{"compound": "(100)-oriented YGe surface", "space_group": "Pnma", "system": "3.9 Å film", "method": "r²SCAN", "specific surface energy [J m-2]": 1.66}
{"compound": "(110)-oriented Cs2TcBr6 surface", "space_group": "Fm-3m", "system": "11.1 Å film", "method": "GGA-PBEsol", "specific surface energy [J m-2]": 0.11}
{"compound": "(111)-oriented L12 AgCu3 surface", "space_group": "Pm-3m", "system": "8.6 Å film", "method": "r²SCAN+rVV10", "remark": "doubtful: it includes the strain energy of another functional's geometry", "specific surface energy [J m-2]": 1.52}
{"compound": "(11-20)-oriented BaAuO2 surface", "space_group": "R-3m", "system": "6.3 Å film", "method": "GGA-PBEsol", "specific surface energy [J m-2]": 0.39}
{"compound": "(111)-oriented CaTl3 surface", "space_group": "Pm-3m", "system": "22.0 Å film", "method": "DFT-LDA", "remark": "doubtful: it includes the strain energy of another functional's geometry", "specific surface energy [J m-2]": 0.55}
{"compound": "(001)-oriented TaNi4P2 surface", "space_group": "P42/mnm", "system": "5.2 Å film", "method": "GGA-PBEsol", "specific surface energy [J m-2]": 2.30}
{"compound": "(100)-oriented Ga2Al3As3Sb2 surface", "space_group": "Imm2", "system": "6.2 Å film", "method": "DFT-LDA", "remark": "doubtful: it includes the strain energy of another functional's geometry", "specific surface energy [J m-2]": 0.82}
{"compound": "(110)-oriented K2Pd3Te4 surface", "space_group": "Fmmm", "system": "11.4 Å film", "method": "PBEsol+SOC", "specific surface energy [J m-2]": 0.59}
{"compound": "(11-20)-oriented CaPdAgZn surface", "space_group": "R3m", "system": "6.6 Å film", "method": "r²SCAN", "specific surface energy [J m-2]": 0.98}
{"compound": "(100)-oriented TaCo3 surface", "space_group": "I4/mmm", "system": "5.4 Å film", "method": "SevenNet-0 (machine-learned potential)", "specific surface energy [J m-2]": 2.39}
{"compound": "(10-10)-oriented Ti2Cu3Al surface", "space_group": "P63/mmc", "system": "8.5 Å film", "method": "r²SCAN+D3(BJ)", "remark": "doubtful: it includes the strain energy of another functional's geometry", "specific surface energy [J m-2]": 2.40}
{"compound": "Pt4PdCu4", "space_group": "I4/mmm", "system": "(110) surface, 11.3 Å film", "method": "r²SCAN+SOC", "remark": "doubtful: it includes the strain energy of another functional's geometry", "specific surface energy [J m-2]": 2.01}
{"compound": "(11-20)-oriented Au5CuSn6 surface", "space_group": "P-31m", "system": "11.2 Å film", "method": "MACE-MPA-0 (machine-learned potential)", "specific surface energy [J m-2]": 0.50}
{"compound": "(010)-oriented NaNiO2 surface", "space_group": "Pmmn", "system": "11.3 Å film", "method": "BEEF-vdW", "remark": "doubtful: it includes the strain energy of another functional's geometry", "specific surface energy [J m-2]": 0.12}
{"compound": "(11-20)-oriented CaYPt4In2 surface", "space_group": "P-6m2", "system": "6.8 Å film", "method": "GGA-PBEsol", "specific surface energy [J m-2]": 1.24}
{"compound": "(11-20)-oriented HfZrCN surface", "space_group": "P3m1", "system": "4.8 Å film", "method": "HSEsol", "remark": "doubtful: it includes the strain energy of another functional's geometry", "specific surface energy [J m-2]": 3.21}
{"compound": "BaPtZn", "space_group": "P63/mmc", "system": "(11-20) surface, 8.8 Å film", "method": "GGA-PBEsol", "specific surface energy [J m-2]": 0.78}
{"compound": "MgYAu2", "space_group": "P4/mmm", "system": "(110) surface, 7.2 Å film", "method": "GGA-PBEsol", "specific surface energy [J m-2]": 0.96}
{"compound": "(110)-oriented Hf3SiC surface", "space_group": "Cmcm", "system": "9.7 Å film", "method": "r²SCAN", "specific surface energy [J m-2]": 2.57}
{"compound": "(010)-oriented CuCdAlTe3 surface", "space_group": "Cm", "system": "8.7 Å film", "method": "r²SCAN", "specific surface energy [J m-2]": 0.32}
{"compound": "RbKSb2S4", "space_group": "C2", "system": "(100) surface, 19.0 Å film", "method": "DFT-LDA", "remark": "doubtful: it includes the strain energy of another functional's geometry", "specific surface energy [J m-2]": 0.26}
{"compound": "Hg3SeTe2", "space_group": "Imm2", "system": "(010) surface, 6.8 Å film", "method": "GGA-PBEsol", "specific surface energy [J m-2]": 0.20}
{"compound": "(010)-oriented Ti4In surface", "space_group": "Immm", "system": "3.9 Å film", "method": "r²SCAN+SOC", "remark": "doubtful: it includes the strain energy of another functional's geometry", "specific surface energy [J m-2]": 1.77}
{"compound": "(10-10)-oriented UIrAl surface", "space_group": "P-62m", "system": "5.9 Å film", "method": "GGA-PBEsol", "specific surface energy [J m-2]": 1.99}